Simulation summary

Task: estimate the HSE06 hybrid DFT result for a H–In defect pair (H_i–In_Ga) in beta-gallium sesquioxide (remark: at or just beyond a band edge in HSE06).
Answer: ε(+1/−1) − Ev 4.36 eV and Ec − ε(+1/−1) -0.18 eV

Task: estimate the r2SCAN meta-GGA result for a vacancy–Y defect pair (V_O–Y_Al) in sapphire (aluminum(III) oxide).
Answer: ε(+2/+1) − Ev 2.46 eV, ε(+1/0) − Ev 3.59 eV, ε(0/−1) − Ev 6.09 eV and ε(−1/−2) − Ev 7.11 eV

Task: estimate the r2SCAN with HSE06 band edges result for a Mn substitutional on Zr (Mn_Zr) in Ba2ZrTiO6 (Fm-3m, No. 225) (remark: further charges may be stable).
Answer: ε(+3/+2) − Ev 0.78 eV, Ec − ε(+3/+2) 3.09 eV, ε(+2/0) − Ev 1.08 eV, Ec − ε(+2/0) 2.79 eV, ε(0/−1) − Ev 2.29 eV and Ec − ε(0/−1) 1.57 eV

Q: What does r2SCAN meta-GGA give for a P–O defect pair (P_Se–O_Se) in 2H-tungsten(IV) selenide (remark: at or just beyond a band edge in HSE06)?
A: The ε(+1/0) − Ev is -0.13 eV.

Task: estimate the DD-RSH-CAM result for a S-on-Cd antisite defect (S_Cd) in ordered Hg0.75Cd0.25S (I-42m, No. 121) (remark: further charges may be stable).
Answer: ε(+1/0) − Ev 0.81 eV and Ec − ε(+1/0) 0.18 eV

Task: estimate the HSE06 hybrid DFT result for a F substitutional on S (F_S) in Ag4CdSi2S7 (Cc, No. 9) (site 4a at 0.39 0.2 0.62).
Answer: ε(+1/−1) − Ev 1.94 eV and Ec − ε(+1/−1) 0.44 eV

Q: What does HSE06 hybrid DFT give for an In substitutional on Cd (In_Cd) in MgCdGe2As4 (I-4, No. 82)?
A: The ε(+1/0) − Ev is 1.11 eV and the Ec − ε(+1/0) is 0.00 eV.

Task: estimate the DD-RSH-CAM result for a S vacancy (V_S) in CdBeS2 (Pna21, No. 33) (site 4a at 0.11 0.15 0.59).
Answer: ε(+2/0) − Ev 2.02 eV, Ec − ε(+2/0) 2.13 eV, ε(0/−2) − Ev 4.02 eV and Ec − ε(0/−2) 0.13 eV